compound; system; method; remark; result
Mo(110) (clean surface); "reaction MoO2Cl2 → MoOCl2* + O* at a full inhibitor layer of CF3C2H4SH (bound by CF3C2H4SH → C3H4SF3* + ½ H2; 5.9 per nm²), less one molecule per cell,, 10 Pa gas pressure, 1.54 nm² cell"; transition-state theory on optB88-vdW//r2SCAN+rVV10; "not checked against measurements; from a constrained structure, not a true saddle; other bonds change too; the inhibitors move aside, over an unknown barrier; the reference layer relaxed to a lower form; the top may be a constrained point on the way into the layer; with estimated vibrations"; "log10 of the net rate per site in s⁻¹ at 250 °C, ignoring competing reactions -5.8; log10 of the net rate per site in s⁻¹ at 400 °C, ignoring competing reactions -4.6; log10 of the net rate per site in s⁻¹ at 550 °C, ignoring competing reactions -3.8"
amorphous HfO2 with 6.7 OH per nm²; "reaction [C4H9S]* + LaCp3 → C5H5* + [C4H9S]La(C5H5)2 (LaCp3 = tris(cyclopentadienyl)lanthanum) at a full inhibitor layer of butanethiol (bound by BuSH + OH* → C4H9S* + H2O; 3.3 per nm²), less one molecule per cell,, 1.19 nm² cell, gas at 10 Pa"; transition-state theory on ωB97M-V//r2SCAN+rVV10; "not checked against measurements; no saddle was found; one patch of a glass that a learned potential made; the products lie above the transition state; with estimated vibrations"; "log10 of the net rate per site in s⁻¹ at 150 °C, ignoring competing reactions -24.7; log10 of the net rate per site in s⁻¹ at 250 °C, ignoring competing reactions -16.0; log10 of the net rate per site in s⁻¹ at 350 °C, ignoring competing reactions -11.8"
β-Si3N4(0001) with 6.0 OH and 6.0 NH per nm², carrying the product of O-H* + Ru(cymene)(chd) → O-Ru(cymene)(chd·H)*; reaction Ru(cymene)(chd·H)* + H2 → RuH(cymene)(chd·H)* + H* (with that H on an atom that held the fragment), 10 Pa gas pressure, 1.50 nm² cell; transition-state theory on rev-vdW-DF2//r2SCAN+rVV10; "not checked against measurements; a by-product's leaving isn't counted; a lower path may exist; a product has no bond to the surface, and might desorb; other bonds change too; the product can fall back, so it assumes a further step that takes 1 s; the slab has a lower form; with estimated vibrations"; "log10 of the net rate per site in s⁻¹ at 150 °C, ignoring competing reactions -7.6; log10 of the net rate per site in s⁻¹ at 250 °C, ignoring competing reactions -5.5; log10 of the net rate per site in s⁻¹ at 350 °C, ignoring competing reactions -5.7; log10 of the net rate per site in s⁻¹ at 450 °C, ignoring competing reactions -6.2"
Cu(111) (clean surface); "reaction [C2H3O2]* + Hf(OiPr)4 → OiPr* + [C2H3O2]Hf(OiPr)3* (Hf(OiPr)4 = tetraisopropoxohafnium) at a full inhibitor layer of acetic acid (bound by AcOH → C2H3O2* + ½ H2; 6.7 per nm²), less one molecule per cell,, 10 Pa gas pressure, 1.48 nm² cell"; transition-state theory on r2SCAN+rVV10; "not checked against measurements; an unconfirmed saddle; the product can fall back, so it assumes a further step that takes 1 s; with estimated vibrations"; "log10 of the net rate per site in s⁻¹ at 150 °C, ignoring competing reactions -3.4; log10 of the net rate per site in s⁻¹ at 250 °C, ignoring competing reactions -5.7; log10 of the net rate per site in s⁻¹ at 350 °C, ignoring competing reactions -7.3"
amorphous SiO2 with 4.1 OH/nm²; "reaction [C8H17O3P]H* + MoO2Cl2 → [C8H17O3P]MoO2Cl* + HCl at a full inhibitor layer of octylphosphonic acid (bound by OctPO3H2 + OH* → PC8H18O3* + H2O; 4.1 per nm²), 10 Pa gas pressure, 1.45 nm² cell"; transition-state theory on optB88-vdW//r2SCAN+rVV10; "not checked against measurements; a chelated product may be lower; an unconfirmed saddle; one patch of a glass that a learned potential made; the separated products may be too high; the slab has a lower form; with estimated vibrations"; "log10 of the net rate per site in s⁻¹ at 250 °C, ignoring competing reactions -5.4; log10 of the net rate per site in s⁻¹ at 400 °C, ignoring competing reactions -3.9; log10 of the net rate per site in s⁻¹ at 550 °C, ignoring competing reactions -3.2"
hydroxylated rutile SnO2(110), with 4.7 terminal OH and 4.7 bridging OH per nm²; "reaction O-[C3H9Si]* + HfCl4 → O-HfCl3* + [C3H9Si]Cl at a full inhibitor layer of (dimethylamino)trimethylsilane (bound by SiMe3(NMe2) + H* → SiC3H9* + C2H7N; 2.3 per nm²), less one molecule per cell,, 1.29 nm² cell, gas at 10 Pa"; transition-state theory on HSE06-D3(BJ)//r2SCAN+rVV10; "not checked against measurements; from a constrained structure, not a true saddle; sensitive to the slab's thickness; with estimated vibrations"; "log10 of the net rate per site in s⁻¹ at 150 °C, ignoring competing reactions -17.4; log10 of the net rate per site in s⁻¹ at 250 °C, ignoring competing reactions -11.6; log10 of the net rate per site in s⁻¹ at 350 °C, ignoring competing reactions -7.6"
Si0.5Ge0.5(100)-(2×1), with one H on each dimer atom; reaction MoOCl4 → MoCl4* + O*, 1.22 nm² cell, gas at 10 Pa; transition-state theory on r2SCAN+rVV10; "this method missed its lab check on sticking probabilities; a higher saddle may lie on the way; an electron probably moves on adsorption; one random arrangement of the alloy; other bonds change too; the product can fall back, so it assumes a further step that takes 1 s; with estimated vibrations"; "log10 of the net rate per site in s⁻¹ at 150 °C, ignoring competing reactions -0.5; log10 of the net rate per site in s⁻¹ at 250 °C, ignoring competing reactions -0.3; log10 of the net rate per site in s⁻¹ at 350 °C, ignoring competing reactions -0.4; log10 of the net rate per site in s⁻¹ at 450 °C, ignoring competing reactions -1.8"
amorphous Al2O3 with 7.2 OH per nm²; "reaction [C2H3O2]* + MoO2(acac)2 → acac* + [C2H3O2]MoO2(acac)* (MoO2(acac)2 = bis(acetylacetonato)dioxomolybdenum) at a full inhibitor layer of acetic acid (bound by AcOH + OH* → C2H3O2* + H2O; 5.4 per nm²), 1.11 nm² cell, gas at 10 Pa"; transition-state theory on ωB97M-V//r2SCAN+rVV10; "not checked against measurements; a higher saddle may lie on the way; crowded by its periodic images; from a constrained structure, not a true saddle; one patch of a glass that a learned potential made; the product can fall back, so it assumes a further step that takes 1 s; the reference layer relaxed to a lower form; the slab has a lower form; with estimated vibrations"; "log10 of the net rate per site in s⁻¹ at 150 °C, ignoring competing reactions -25.6; log10 of the net rate per site in s⁻¹ at 250 °C, ignoring competing reactions -21.6; log10 of the net rate per site in s⁻¹ at 350 °C, ignoring competing reactions -19.6"
disordered RuO2 layer on Ru(0001), with 3.8 OH per nm² (a model of ruthenium's native oxide); reaction O-H* + Ru(chd)(CO)3 → O-Ru(CO)3(chd·H)* (Ru(chd)(CO)3 = tricarbonyl(1,3-cyclohexadiene)ruthenium), 1.57 nm² cell, gas at 10 Pa; transition-state theory on r2SCAN+rVV10; "this method missed its lab check on sticking probabilities; a lower, reacted state exists; one patch of a glass that a learned potential made; other bonds change too; the product can fall back, so it assumes a further step that takes 1 s; with estimated vibrations"; "log10 of the net rate per site in s⁻¹ at 150 °C, ignoring competing reactions -11.9; log10 of the net rate per site in s⁻¹ at 250 °C, ignoring competing reactions -10.0; log10 of the net rate per site in s⁻¹ at 350 °C, ignoring competing reactions -9.4; log10 of the net rate per site in s⁻¹ at 450 °C, ignoring competing reactions -10.2"
wurtzite CoO(0001) with 5.7 bridging OH per nm² (a model of cobalt's native oxide); "reaction [C4H9O3P]* + MoCl5 → Cl* + [C4H9O3P]MoCl4* at a full inhibitor layer of butylphosphonic acid (bound by BuPO3H2 → PC4H10O3* + H*; 2.8 per nm²), less one molecule per cell,, 1.40 nm² cell, gas at 10 Pa"; transition-state theory on HSE06-D3(BJ)//r2SCAN+rVV10; "not checked against measurements; a lower path may exist; an electron may have moved between the precursor and the surface; from a constrained structure, not a true saddle; in the adsorbed product the ligand only bridges to the surface; its electronic state is in doubt; the product can fall back, so it assumes a further step that takes 1 s; the reference layer relaxed to a lower form; the top may be a constrained point on the way into the layer; with estimated vibrations"; "log10 of the net rate per site in s⁻¹ at 250 °C, ignoring competing reactions -2.2; log10 of the net rate per site in s⁻¹ at 400 °C, ignoring competing reactions -0.1; log10 of the net rate per site in s⁻¹ at 550 °C, ignoring competing reactions -2.3"
Co(0001) (clean surface); "reaction CoCp2 → Co(C5H5)* + C5H5* (CoCp2 = bis(cyclopentadienyl)cobalt) at a full inhibitor layer of acetic acid (bound by AcOH → C2H3O2* + ½ H2; 6.8 per nm²), 10 Pa gas pressure, 1.47 nm² cell"; transition-state theory on optB88-vdW//r2SCAN+rVV10; "not checked against measurements; a structure isn't fully relaxed; a surface atom is drawn up, over an unknown barrier; from a constrained structure, not a true saddle; its electronic state is in doubt; the final products' energy is unknown; with estimated vibrations"; "log10 of the net rate per site in s⁻¹ at 150 °C, ignoring competing reactions -45.2; log10 of the net rate per site in s⁻¹ at 250 °C, ignoring competing reactions -36.8; log10 of the net rate per site in s⁻¹ at 350 °C, ignoring competing reactions -31.1"
hydroxylated monoclinic ZrO2(-111) with 4.5 bridging OH nm⁻²; reaction O-H* + Ru(cymene)(chd) → O-Ru(cymene)(chd·H)* (Ru(cymene)(chd) = (1,3-cyclohexadiene)(p-cymene)ruthenium), 10 Pa gas pressure, 1.33 nm² cell; transition-state theory on rev-vdW-DF2//r2SCAN+rVV10; "this method missed its lab check on sticking probabilities; a lower path may exist; the product can fall back, so it assumes a further step that takes 1 s; the saddle may be that of another motion; with estimated vibrations"; "log10 of the net rate per site in s⁻¹ at 150 °C, ignoring competing reactions -16.7; log10 of the net rate per site in s⁻¹ at 250 °C, ignoring competing reactions -16.5; log10 of the net rate per site in s⁻¹ at 350 °C, ignoring competing reactions -16.3; log10 of the net rate per site in s⁻¹ at 450 °C, ignoring competing reactions -16.1"
W(110) (clean surface); "reaction Hf(NMe2)4 → C8H23HfN4* + H* (by C-H scission; Hf(NMe2)4 = tetrakis(dimethylamido)hafnium) at a full inhibitor layer of 1-octanethiol (bound by OctSH → C8H17S* + ½ H2; 6.1 per nm²), 10 Pa gas pressure, 1.48 nm² cell"; transition-state theory on optB88-vdW//r2SCAN+rVV10; "not checked against measurements; from a constrained structure, not a true saddle; the final products' energy is unknown; with estimated vibrations"; "log10 of the net rate per site in s⁻¹ at 150 °C, ignoring competing reactions -147.4; log10 of the net rate per site in s⁻¹ at 250 °C, ignoring competing reactions -120.6; log10 of the net rate per site in s⁻¹ at 350 °C, ignoring competing reactions -102.3"
wurtzite-phase ZnO(0001) hydroxylated to a coverage of 5.6 bridge-bonded OH per nm²; "reaction O-[C3H9Si]* + MoO2Cl2 → O-MoOCl2(O[C3H9Si])* at a full inhibitor layer of (dimethylamino)trimethylsilane (bound by SiMe3(NMe2) + H* → SiC3H9* + C2H7N; 2.8 per nm²), less one molecule per cell,, 10 Pa gas pressure, 1.44 nm² cell"; transition-state theory on r2SCAN+rVV10; "not checked against measurements; an unconfirmed saddle; other bonds change too; the polar slab has an unscreened field; the product can fall back, so it assumes a further step that takes 1 s; with estimated vibrations"; "log10 of the net rate per site in s⁻¹ at 250 °C, ignoring competing reactions -9.0; log10 of the net rate per site in s⁻¹ at 400 °C, ignoring competing reactions -4.2; log10 of the net rate per site in s⁻¹ at 550 °C, ignoring competing reactions -3.3"
amorphous Ta2O5 with an OH density of 4.7 per nm², holding the product of O-H* + MoOF4 → O-MoOF3* + HF; reaction MoOF3* + H2 → MoHOF2* + HF, 10 Pa gas pressure, 1.27 nm² cell; transition-state theory on HSE06-D3(BJ)//r2SCAN+rVV10; "not checked against measurements; an unconfirmed saddle; one patch of a glass that a learned potential made; the precursor's own reaction is doubtful; the slab has a lower form; with estimated vibrations"; "log10 of the net rate per site in s⁻¹ at 150 °C, ignoring competing reactions -11.0; log10 of the net rate per site in s⁻¹ at 250 °C, ignoring competing reactions -8.3; log10 of the net rate per site in s⁻¹ at 350 °C, ignoring competing reactions -6.5; log10 of the net rate per site in s⁻¹ at 450 °C, ignoring competing reactions -5.2"
clean (100)-oriented TiC surface; reaction Ru(tmm)(CO)3 → Ru(tmm)(CO)2* + CO* (Ru(tmm)(CO)3 = tricarbonyl(trimethylenemethane)ruthenium), 10 Pa gas pressure, 1.21 nm² cell; transition-state theory on r2SCAN+rVV10; "this method missed its lab check on sticking probabilities; a lower, reacted state exists; the product can fall back, so it assumes a further step that takes 1 s"; "log10 of the net rate per site in s⁻¹ at 150 °C, ignoring competing reactions -4.4; log10 of the net rate per site in s⁻¹ at 250 °C, ignoring competing reactions -3.9; log10 of the net rate per site in s⁻¹ at 350 °C, ignoring competing reactions -5.7; log10 of the net rate per site in s⁻¹ at 450 °C, ignoring competing reactions -7.2"
Rh(111) (clean surface); reaction MoO2Cl2 → MoO2Cl* + Cl*, 10 Pa gas pressure, 0.99 nm² cell; transition-state theory on optB88-vdW//r2SCAN+rVV10; "r2SCAN+rVV10 missed its lab check on sticking probabilities; an upper limit; its electronic state is in doubt; no saddle was found; r2SCAN+rVV10's magnetism here may be an artefact"; "log10 of the net rate per site in s⁻¹ at 150 °C, ignoring competing reactions 4.3; log10 of the net rate per site in s⁻¹ at 250 °C, ignoring competing reactions 4.2; log10 of the net rate per site in s⁻¹ at 350 °C, ignoring competing reactions 4.2; log10 of the net rate per site in s⁻¹ at 450 °C, ignoring competing reactions 3.8"
clean (100)-oriented TiN surface; "reaction ZrCp(NMe2)3 → Zr(C5H5)(NMe2)2* + NMe2* (ZrCp(NMe2)3 = (cyclopentadienyl)tris(dimethylamido)zirconium) at a full inhibitor layer of aniline (bound by aniline → C6H6N* + ½ H2; 4.5 per nm²), less one molecule per cell,, 10 Pa gas pressure, 1.78 nm² cell"; transition-state theory on optB88-vdW//r2SCAN+rVV10; "not checked against measurements; with estimated vibrations"; "log10 of the net rate per site in s⁻¹ at 150 °C, ignoring competing reactions -18.1; log10 of the net rate per site in s⁻¹ at 250 °C, ignoring competing reactions -16.0; log10 of the net rate per site in s⁻¹ at 350 °C, ignoring competing reactions -14.6"
clean (110)-oriented NiAl surface; "reaction MoCl5 → MoCl4* + Cl* at a full inhibitor layer of butanethiol (bound by BuSH → C4H9S* + ½ H2; 6.5 per nm²), 10 Pa gas pressure, 0.92 nm² cell"; transition-state theory on optB88-vdW//r2SCAN+rVV10; "not checked against measurements; a higher saddle may lie on the way; a surface atom is drawn up, over an unknown barrier; an unconfirmed saddle; the adsorbed precursor is ionized, so this holds only at about one per cell; the inhibitors move aside, over an unknown barrier; the product can fall back, so it assumes a further step that takes 1 s; with estimated vibrations"; "log10 of the net rate per site in s⁻¹ at 250 °C, ignoring competing reactions -16.6; log10 of the net rate per site in s⁻¹ at 400 °C, ignoring competing reactions -16.0; log10 of the net rate per site in s⁻¹ at 550 °C, ignoring competing reactions -15.6"
Ru(0001) (clean surface); "reaction Hf(MeCp)2Me2 → C14H19Hf* + H* (by C-H scission; Hf(MeCp)2Me2 = dimethylbis(methylcyclopentadienyl)hafnium), 10 Pa gas pressure, 1.57 nm² cell"; transition-state theory on rev-vdW-DF2//r2SCAN+rVV10; "this method missed its lab check on sticking probabilities; a higher saddle may lie on the way; a lower path may exist; assumes that the H is carried off; the adsorbed molecule has a nearly broken bond; with estimated vibrations"; "log10 of the net rate per site in s⁻¹ at 150 °C, ignoring competing reactions 4.1; log10 of the net rate per site in s⁻¹ at 250 °C, ignoring competing reactions 4.1; log10 of the net rate per site in s⁻¹ at 350 °C, ignoring competing reactions 4.0; log10 of the net rate per site in s⁻¹ at 450 °C, ignoring competing reactions 4.0"
bare cubic TaN(100), distorted; reaction Hf(NMe2)4 → Hf(NMe2)3* + NMe2* (Hf(NMe2)4 = tetrakis(dimethylamido)hafnium), 1.54 nm² cell, gas at 10 Pa; transition-state theory on r2SCAN+rVV10; "this method missed its lab check on sticking probabilities; a structure isn't fully relaxed; includes a rearrangement of the surface; the ideal slab's distortion is peculiar to this cell; the product can fall back, so it assumes a further step that takes 1 s; with estimated vibrations"; "log10 of the net rate per site in s⁻¹ at 150 °C, ignoring competing reactions -0.9; log10 of the net rate per site in s⁻¹ at 250 °C, ignoring competing reactions -1.2; log10 of the net rate per site in s⁻¹ at 350 °C, ignoring competing reactions -1.3; log10 of the net rate per site in s⁻¹ at 450 °C, ignoring competing reactions -1.4"
amorphous WO3 with 4.1 × 10¹⁴ OH/cm² (model of W native oxide); "reaction C2H5O* + H2 → EtOH + H* at a full inhibitor layer of ethanol (bound by EtOH + OH* → C2H5O* + H2O; 3.4 per nm²), 10 Pa gas pressure, 1.46 nm² cell"; transition-state theory on HSE06-D3(BJ)//r2SCAN+rVV10; "r2SCAN+rVV10 missed its lab check on layers' densities and losses; one patch of a glass that a learned potential made; the loss may only thin the layer"; "log10 of the net rate per site in s⁻¹ at 150 °C, ignoring competing reactions -20.6; log10 of the net rate per site in s⁻¹ at 250 °C, ignoring competing reactions -16.2; log10 of the net rate per site in s⁻¹ at 350 °C, ignoring competing reactions -13.2; log10 of the net rate per site in s⁻¹ at 450 °C, ignoring competing reactions -11.0"
Si(100)-2×1:H, with a single H on every dimer atom; "reaction Si-H* + Ru(dmpd)2 → Si-Ru(dmpd)* + Hdmpd (with further changes of bonds; Ru(dmpd)2 = bis(2,4-dimethylpentadienyl)ruthenium), 10 Pa gas pressure, 1.18 nm² cell"; transition-state theory on r2SCAN+rVV10; "this method missed its lab check on sticking probabilities; a lower path may exist; crowded by its periodic images; other bonds change too; the saddle may be that of another motion"; "log10 of the net rate per site in s⁻¹ at 150 °C, ignoring competing reactions -9.5; log10 of the net rate per site in s⁻¹ at 250 °C, ignoring competing reactions -7.8; log10 of the net rate per site in s⁻¹ at 350 °C, ignoring competing reactions -6.6; log10 of the net rate per site in s⁻¹ at 450 °C, ignoring competing reactions -5.7"
AlN(0001) surface (3/4 ML NH2 + 1/4 ML NH3 atop Al) bearing N-MoOCl3* formed from N-H* and MoOCl4 with release of HCl; reaction MoOCl3* + H2 → MoHOCl2* + HCl, 10 Pa gas pressure, 1.00 nm² cell; transition-state theory on ωB97M-V//r2SCAN+rVV10; "not checked against measurements; the polar slab has an unscreened field; the precursor's own reaction is doubtful"; "log10 of the net rate per site in s⁻¹ at 150 °C, ignoring competing reactions -10.1; log10 of the net rate per site in s⁻¹ at 250 °C, ignoring competing reactions -7.6; log10 of the net rate per site in s⁻¹ at 350 °C, ignoring competing reactions -5.9; log10 of the net rate per site in s⁻¹ at 450 °C, ignoring competing reactions -4.6"